crystal	symmetry	method	calculated electronic band gap [eV]
trigonal AgScTe2	No. 164	hybrid DFT (HSE06)	0.85
monoclinic Ba3La4O9	No. 9	DD-RSH-CAM with spin-orbit coupling	6.19
monoclinic RbTlO	No. 12	hybrid DFT (HSE06)	1.98
monoclinic K3YF6	-	HSEsol	8.74